Within MACE-MPA-0 (machine-learned potential), SiO2 (P6222) is found to have an E − E(Pccn) of -4.53 meV/atom.

β-quartz GeO2 (P6222) was studied in RPBE (remark: doubtful: it includes the strain energy of another functional's geometry), where its E − E(Pccn) equals -0.040 meV/atom.

Within WC, LiMnF3 (R-3c) (remark: not the ground state; doubtful: it includes the strain energy of another functional's geometry) is found to have an E − E(Pccn) of 31.21 meV/atom.